## aqueous conversion of [Mn(NH3)2(H2O)4]²⁺ (octahedral, sextet) to [Mn(NH3)2(H2O)3]²⁺ (trigonal bipyramidal, sextet), balanced by liquid water
ωB97M-V/SMD//B3LYP-D4 with no outer waters results
remark: not checked against measurements
standard Gibbs energy difference (products − reactants) at 25 °C: 15.3 kJ mol⁻¹

## the aqueous conversion of [Ge(C6H5O7)(OH)2(H2O)]⁻ (octahedral, singlet, ligand bound by 1 alcohol O and 2 carboxyl O, protonated at carboxyl O) to [Ge(C6H6O7)(OH)3]⁻ (trigonal bipyramidal, singlet, ligand bound by 1 alcohol O and 1 carboxyl O, protonated at carboxyl O ×2), balanced by liquid water; ligand, in any protonation state: citrate
PBE0-D3(BJ)/SMD//B3LYP-D4 with no outer waters results
remark: not checked against measurements
standard Gibbs energy difference (products − reactants) at 25 °C: 5.2 kJ mol⁻¹